First-principles data

Task: estimate the r²SCAN+rVV10 result for the polar Pca2₁ phase of ZrO2 with 3.12 cat.% Sr and 6.25 cat.% Ta (zero external stress, single Zr29Ta2SrO64 SQS cell, lowest-lying free (unconstrained) switching path found, 32-f.u. cell) (remark: not checked against measurements).
Answer: ferroelectric switching barrier 32.2 meV per formula unit

Task: estimate the r²SCAN+rVV10 result for polar orthorhombic (Pca21) ZrO2 with Nd on 6.25% of the cation sites and compensating vacancies on 1.56% of the O sites ((001) film at -2% biaxial strain, one quasi-random Zr30Nd2O63 cell, uniform polarization reversal through the tetragonal structure) (remark: not checked against measurements).
Answer: ferroelectric switching barrier 41.1 meV per formula unit, ΔE between final and initial polarization states, E_final − E_initial, with dopants kept on their original sites 34.6 meV per formula unit and c-axis spontaneous polarization, half the polarization change on switching 51.1 μC/cm2

Task: estimate the r2SCAN result for polar o-Hf0.75Zr0.25O2 with 3.12% of the cations replaced by Ge (zero external stress, single Hf23Zr8GeO64 SQS cell, lowest-lying free (unconstrained) switching path found, 32-f.u. cell) (remark: not checked against measurements).
Answer: ferroelectric switching barrier 38.9 meV per formula unit

Task: estimate the r2SCAN result for Pca2₁ HfO2 with 12.5% Y on cation sites, compensated by vacancies on 3.12% of O sites ((001) film, 0% biaxial strain, Hf28Y4O62 SQS cell, homogeneous polarization switching via the tetragonal phase) (remark: not checked against measurements; the tetragonal structure is distorted).
Answer: ferroelectric switching barrier 42.9 meV per formula unit, ΔE between final and initial polarization states, E_final − E_initial, with dopants kept on their original sites 37.2 meV per formula unit and c-axis spontaneous polarization, half the polarization change on switching 36.8 μC/cm2

Q: What does HSE06 on r²SCAN+rVV10 geometries give for (Zn, Si)-codoped w-Al0.67Sc0.33N with Zn on 8.33% and Si on 8.33% of cation sites (zero external stress, single Al24Sc16Si4Zn4N48 SQS cell, concerted ferroelectric switching via layered hexagonal geometry) (remark: not checked against measurements)?
A: The ferroelectric switching barrier is 115.0 meV per formula unit.

Q: What does HSE06 on r²SCAN+rVV10 geometries give for polar orthorhombic (Pca21) HfO2 with S on 6.25% of the anion sites (stress-free, Hf32O60S4 cell, uniform polarization reversal with the polar and spacer layers swapping roles) (remark: not checked against measurements; may be too low, as this method's own top may lie elsewhere)?
A: The ferroelectric switching barrier is 64.2 meV per formula unit.

Q: What does LDA give for wurtzite Al0.67Sc0.33N with Zn on 4.17% of the cation sites and Hf on 4.17% of the cation sites (stress-free, one quasi-random Al28Sc16Hf2Zn2N48 cell, uniform polarization reversal through the layered hexagonal structure) (remark: not checked against measurements)?
A: The ferroelectric switching barrier is 27.5 meV per formula unit, the ΔE between final and initial polarization states, E_final − E_initial, with dopants kept on their original sites is 6.7 meV per formula unit and the c-axis spontaneous polarization, half the polarization change on switching is 100.8 μC/cm2.

Task: estimate the HSE06 on r²SCAN+rVV10 geometries result for the polar Pca2₁ phase of HfO2 with 6.25 cat.% Ba and 12.5 cat.% Ta (zero external stress, single Hf26Ta4Ba2O64 SQS cell, lowest-lying free (unconstrained) switching path found, 32-f.u. cell) (remark: not checked against measurements).
Answer: ferroelectric switching barrier 15.6 meV per formula unit

Task: estimate the HSE06 on r²SCAN+rVV10 geometries result for polar orthorhombic (Pca21) ZrO2 with Er on 6.25% of the cation sites and compensating vacancies on 1.56% of the O sites ((111) film at 0% biaxial strain, one quasi-random Zr30Er2O63 cell, uniform polarization reversal with oxygen crossing the cation planes, through Pbcm) (remark: not checked against measurements).
Answer: ferroelectric switching barrier 165.4 meV per formula unit

Q: What does PBEsol give for Pca2₁ HfO2 with 6.25% Y on cation sites, compensated by vacancies on 1.56% of O sites ((111)-oriented film at +2% epitaxial strain, biaxial, one Hf30Y2O63 special quasirandom structure, uniform switching in which polar layers become spacers and vice versa) (remark: not checked against measurements; another path to the same state is lower)?
A: The ferroelectric switching barrier is 71.1 meV per formula unit.

Q: What does PBEsol give for wurtzite ZnO with Na on 8.33% of the cation sites and Ga on 8.33% of the cation sites (stress-free, one quasi-random Zn40Na4Ga4O48 cell, uniform polarization reversal through the layered hexagonal structure) (remark: not checked against measurements)?
A: The ferroelectric switching barrier is 83.6 meV per formula unit, the ΔE between final and initial polarization states, E_final − E_initial, with dopants kept on their original sites is 4.0 meV per formula unit and the c-axis spontaneous polarization, half the polarization change on switching is 83.8 μC/cm2.

Q: What does HSE06 on r²SCAN+rVV10 geometries give for (Ca, Zr)-codoped w-Al0.75Sc0.25N with Ca on 8.33% and Zr on 8.33% of cation sites (zero external stress, single Al28Sc12Zr4Ca4N48 SQS cell, concerted ferroelectric switching via layered hexagonal geometry) (remark: not checked against measurements)?
A: The ferroelectric switching barrier is 79.8 meV per formula unit.

Task: estimate the LDA result for the polar Pca2₁ phase of HfO2 with 6.25 cat.% La and 6.25 cat.% Nb ((001) film, -2% biaxial strain, Hf28La2Nb2O64 SQS cell, homogeneous polarization switching via the tetragonal phase) (remark: not checked against measurements).
Answer: ferroelectric switching barrier 46.4 meV per formula unit, ΔE between final and initial polarization states, E_final − E_initial, with dopants kept on their original sites -6.7 meV per formula unit and c-axis spontaneous polarization, half the polarization change on switching 59.3 μC/cm2

Task: estimate the r2SCAN result for polar o-Hf0.5Zr0.5O2 with 12.5% of the cations replaced by Ti (film orientation (111), biaxial strain -2%, one Hf14Zr14Ti4O64 SQS, switching path: uniform, via Pbcm, oxygen through the cation planes) (remark: not checked against measurements).
Answer: ferroelectric switching barrier 114.3 meV per formula unit, ΔE between final and initial polarization states, E_final − E_initial, with dopants kept on their original sites -2.7 meV per formula unit and c-axis spontaneous polarization, half the polarization change on switching 68.5 μC/cm2

Task: estimate the r2SCAN result for polar orthorhombic (Pca21) ZrO2 with Mg on 6.25% of the cation sites and Mo on 6.25% of the cation sites (stress-free, one quasi-random Zr28Mg2Mo2O64 cell, lowest unconstrained path found for polarization reversal in 32 formula units) (remark: not checked against measurements; the saddle is unconfirmed).
Answer: ferroelectric switching barrier 10.3 meV per formula unit

Task: estimate the r2SCAN result for dysprosium-doped wurtzite GaN (4.17% of cation sites) (zero external stress, single Ga46Dy2N48 SQS cell, lowest-lying free (unconstrained) switching path found, 48-f.u. cell) (remark: not checked against measurements).
Answer: ferroelectric switching barrier 105.7 meV per formula unit